Within r²SCAN+rVV10, HF-covered GaN(10-10) (2.0 HF/nm², initially bare) (0.99 nm² surface cell) (remark: from a provisional projection) is found to have an initial-state average ICOHP of the back bonds to Ga left unbroken, for surface N that gains 1 added H neighbors of -7.05 eV and a mean ICOHP per intact N–Ga back bond in the modified surface, surface N carrying 1 added H of -5.63 eV.

The reaction O-H* + SiH2I2 → O-SiHI2* + H2 (first ligand exchange) on OH-terminated amorphous SiO2 (4.1 OH nm⁻²) (1.45 nm² supercell) was studied in r²SCAN+rVV10 (remark: not checked against measurements; one patch of a glass that a learned potential made), where its binding energy of the reactant to the surface (negative if bound) equals -0.70 eV, its overall reaction energy ΔE (isolated reactants → isolated products) equals -1.15 eV, its E_rxn at the preferred site among those considered (non-interacting reactants to non-interacting products) equals -1.40 eV, its reaction energy ΔE_r before product desorption, referenced to the separated reactants equals -1.23 eV and its desorption energy of the gaseous byproduct equals 0.08 eV.

Within PBEsol on HSE06 geometries, a vacancy of Al next to interstitial H in wurtzite AlN (space group P63mc) (charge +1, spin 3/2, about Cs symmetry, nucleus: Al with 4 N at 1.87 to 1.89 Å, 1.89 Å from the atom with the most spin) (remark: a state with opposed spins is lower; the ground state is unsure) is found to have an e²qQ/h of ²⁷Al of 3.94 MHz and a local spin population from Voronoi analysis of 0.001 electrons.

Within HSE06, the N_O defect in amorphous InGaZnO4 with a low mass density of 5.53 g cm⁻³ (O site originally coordinated by Ga (1.87 Å) and three In (2.11, 2.24 and 2.42 Å)) (remark: a learned potential made the glass; not checked against measurements, and a related check on crystals missed; one site in one model; includes a lasting rearrangement of the glass) is found to have a trap level E_t − E_v (+/-) of 1.80 eV.

Within r²SCAN ΔSCF on r²SCAN+rVV10 geometries, an O atom (in C2H3O2; bonded to C, and to Hf of the surface; one of 2 alike) of reacted acetic acid (split into C2H3O2 (on Hf) and H (on O)) on bare, unpassivated (-111) surface of the monoclinic polymorph of HfO2 (adsorption density 0.76 nm⁻²) (remark: not checked against measurements; other products may be lower) is found to have a ΔBE(O 1s) vs. O bonded to C in AcOH(g) of -0.91 eV, an O 1s CLS in the initial-state approximation, relative to O bonded to C in isolated AcOH molecules of 0.93 eV and a final-state effect on the O 1s core-electron binding energy shift from O bonded to C in gaseous AcOH of -1.84 eV.

Within r²SCAN-D4//ωB97X-D3(BJ), the gas-phase dissociation MoCp(CO)2(NO) → MoCp(CO)(NO) + CO (remark: not checked against measurements) is found to have a bond dissociation energy at 0 K of 2.43 eV.

Within scalar-relativistic r²SCAN, an isolated neutral Ar–Mo atom pair (lowest-energy electronic state found) is found to have a splitting between the two lowest-energy electron configurations found (R = 1.8 Å) of 0.46 eV, a splitting between the two lowest-energy electron configurations found (R = 2 Å) of 0.21 eV and a splitting between the two lowest-energy electron configurations found (R = 2.2 Å) of 0.74 eV.

The reaction [C4H10O3P]H* + MoCl5 → [C4H10O3P]MoCl4* + HCl at a full inhibitor layer of butylphosphonic acid (bound by BuPO3H2 → PC4H10O3* + ½ H2; 5.7 per nm²) on bare Ru(0001) (1.57 nm² cell, gas at 10 Pa) was studied in transition-state theory on r²SCAN+rVV10 (remark: not checked against measurements; each molecule is taken to wait as the bound ion; from a constrained structure, not a true saddle; the adsorbed precursor is ionized, so this holds only at about one per cell; the reference layer relaxed to a lower form; with estimated vibrations), where its activation energy for reaction out of the adsorbed state from the Arrhenius equation at 400 °C equals 4.22 eV, its log10 of the prefactor of the reaction from the adsorbed state in s⁻¹ at 400 °C equals 11.4 and its log10 of the first-order rate constant for reaction of the adsorbed species, in s⁻¹, at 400 °C equals -20.2.